Simulation summary

BEEF-vdW run on MoSSe (Cm) (remark: doubtful: it includes the strain energy of another functional's geometry) finished: energy of formation = -0.8 eV per atom
PBEsol run on Ag3Mn3VS8 (R-3m), +1.5% biaxial strain in the (0001) plane, other dimensions held finished: mean distance to the nearest neighbour = 2.454 Å, shortest distance from V to its first shell of neighbours = 2.387 Å, longest distance from V to its first shell of neighbours = 2.387 Å
PBEsol0 run on thortveitite-type Mg2As2O7 (C2/m), -1% uniaxial strain along [010] finished: calculated smallest direct gap = 6.069 eV, median energy of the optical transitions = 13.36 eV
SevenNet-0 (machine-learned potential) run on Ag7In (Fm-3m) (remark: without LO-TO splitting) finished: top optical phonon = 150 cm⁻¹